First-principles data

Sodium in an interstitial position (Na_i) in cubic diamond (C) (net charge -1 e) was studied in HSE06 (partly with r²SCAN force constants) + T-matrix (remark: not checked against measurements; from a small supercell, whose images affect the defect strongly), where its lowest resonant phonon-scattering frequency (sharp or broad, from the scattering phase shifts) equals 8.9 THz.